DD-PBE0 on HSE06 geometries predicts that a substitutional Ti impurity at the Hf site neighboring a substitutional F impurity at the O site in ferroelectric orthorhombic hafnium dioxide (charge +2, spin 1/2, on the O site with 3 Hf at a mean 2.10 Å, about C1 symmetry, nucleus: Ti with 6 O at 1.88 to 2.10 Å and 1 F at 2.47 Å, part of the defect, 2.1 Å from the atom with the most spin) (remark: transition-metal guests' couplings missed their lab check; much of the isotropic part may be the PAW potential's error; the electron may be partly the host's own; the orbital term is left out, and may be large) has an A_iso(⁴⁷Ti) of 4.36 MHz. hybrid DFT (HSE06) gives a substitutional Ti impurity at the Al site neighboring a substitutional Mg impurity at the Al site in 2H-aluminum nitride (charge -1, spin 1/2, about Cs symmetry, nucleus: Ti with 4 N at 1.90 to 2.09 Å, part of the defect and with the most spin) (remark: transition-metal guests' couplings missed their lab check; much of the isotropic part may be the PAW potential's error; the orbital term is left out, and may be large) an A_iso(⁴⁷Ti) of 38.6 MHz. r2SCAN on HSE06 geometries predicts that N on O's site next to Ti on Zr's site in monoclinic ZrO2 (P21/c) (charge +2, spin 1/2, on the O site with 3 Zr at a mean 2.09 Å, about C1 symmetry, nucleus: Ti with 6 O at 1.92 to 2.28 Å and 1 N at 2.02 Å, part of the defect, 2.02 Å from the atom with the most spin) (remark: transition-metal guests' couplings missed their lab check; much of the isotropic part may be the PAW potential's error; the orbital term is left out, and may be large; in a test radical the isotropic part was over 25% off the all-electron value) has an A_iso(⁴⁷Ti) of 3.34 MHz. DD-PBE0 on HSE06 geometries predicts that a substitutional Ti impurity at the Hf site neighboring a substitutional N impurity at the O site in hafnon (hafnium orthosilicate) (charge 0, spin 1/2, about Cs symmetry, nucleus: Ti with 7 O at 2.01 to 2.27 Å and 1 N at 2.06 Å, part of the defect, 2.06 Å from the atom with the most spin) (remark: transition-metal guests' couplings missed their lab check) has an A_iso(⁴⁷Ti) of 4.37 MHz and a ⁴⁷Ti anisotropic hyperfine coupling b (A∥ = a + 2b) of -0.39 MHz. DD-PBE0 on HSE06 geometries predicts that a substitutional Ti impurity at the Ga site in cubic gallium(III) phosphide (charge 0, spin 1/2, about D2 symmetry, nucleus: Ti with 4 P at 2.42 to 2.43 Å, part of the defect and with the most spin) (remark: transition-metal guests' couplings missed their lab check; much of the isotropic part may be the PAW potential's error; the orbital term is left out, and may be large) has an A_iso(⁴⁷Ti) of 20.7 MHz. PBEsol on HSE06 geometries predicts that Mg on Ti's site next to a vacancy of O in rutile TiO2 (P42/mnm) (charge -1, spin 1/2, about C1 symmetry, nucleus: Ti with 6 O at 1.97 to 2.05 Å, with the most spin) (remark: hardly checked against measurements for such a metal; much of the isotropic part may be the PAW potential's error; the orbital term is left out, and may be large) has an A_iso(⁴⁷Ti) of 10.8 MHz. r2SCAN on HSE06 geometries predicts that interstitial Ti in diamond-cubic Ge (Fd-3m) (at the measured lattice, charge +2, spin 1, about C3v symmetry, nucleus: Ti with 10 Ge at 2.57 to 2.93 Å, part of the defect and with the most spin) (remark: transition-metal guests' couplings missed their lab check; a mean over unlike nuclei or directions; much of the isotropic part may be the PAW potential's error; the orbital term is left out, and may be large; in a test radical the isotropic part was over 25% off the all-electron value) has an A_iso(⁴⁷Ti) of -2.57 MHz. DD-PBE0 on HSE06 geometries gives Ti on Mg's site next to a vacancy of O in MgO (Fm-3m) (charge -1, spin 3/2, about C4v symmetry, nucleus: Ti with 5 O at 2.23 to 2.36 Å, part of the defect and with the most spin) (remark: transition-metal guests' couplings missed their lab check; much of the isotropic part may be the PAW potential's error; the orbital term is left out, and may be large) an A_iso(⁴⁷Ti) of 20.5 MHz. DD-PBE0 on HSE06 geometries predicts that a substitutional Ti impurity at the Hf site neighboring a substitutional Mg impurity at the Hf site in ordered Hf0.5Zr0.5O2 (Pc) (polar orthorhombic phase, Hf and Zr in alternate (001) planes, charge -1, spin 1/2, about C1 symmetry, nucleus: Ti with 7 O at 1.78 to 2.57 Å, part of the defect, 3.8 Å from the atom with the most spin) (remark: transition-metal guests' couplings missed their lab check; this charge is never the stable one) has an A_iso(⁴⁷Ti) of 0.20 MHz and a ⁴⁷Ti anisotropic hyperfine coupling b (A∥ = a + 2b) of -0.07 MHz.